When C3H2N2S (space group P1) is calculated with r2SCAN+D4, the magnetic moment is 0.00 μB/atom.
When VTcOsP (space group I-4) is calculated with DFT-r2SCAN, the magnetic moment is 0.00 μB/atom.
We ran r2SCAN+rVV10 on Bi2O3 (space group P21/m) and found that its magnetic moment is 0.00 μB/atom.
When LaFeSiO5 (space group C2/c) is calculated with DFT-r2SCAN, the magnetic moment is 0.00 μB/atom.
When Mn2Rh4PtAlB2 (space group P4/mbm) is calculated with DFT-r2SCAN, the magnetic moment is 0.00 μB/atom.
We ran DFT-PBE on Zr2AlSi (space group Amm2) and found that its magnetic moment is 0.00 μB/atom.
We ran r2SCAN+U on Na2CuMnF6 (space group P21/c) and found that its magnetic moment is 0.40 μB/atom.
When Ag2BaO2 (space group I41/amd) is calculated with DFT-HSE06, the magnetic moment is 0.00 μB/atom.
We ran DFT-r2SCAN on ZrAl3-type Pd3Tl (space group I4/mmm) and found that its magnetic moment is 0.00 μB/atom.
When Mg3Zr5Rh2Cd2 (space group F-43m) is calculated with DFT-r2SCAN, the magnetic moment is 0.00 μB/atom.
We ran DFT-r2SCAN on La6Mn4P4O7 (space group P-4m2) and found that its magnetic moment is 0.00 μB/atom.
We ran DFT-r2SCAN on SrGe2S5 (space group Cm) and found that its magnetic moment is 0.00 μB/atom.
When TiNi2Al5 (space group P4/mmm) is calculated with DFT-r2SCAN, the magnetic moment is 0.00 μB/atom.
When LiBaN (space group I4/mmm) is calculated with r2SCAN+rVV10, the magnetic moment is 0.00 μB/atom.
We ran DFT-HSE06 on CsTlSe (space group F-43m) and found that its magnetic moment is 0.00 μB/atom.
We ran DFT-PBE on LuNi5 (space group P6/mmm) and found that its magnetic moment is 0.27 μB/atom.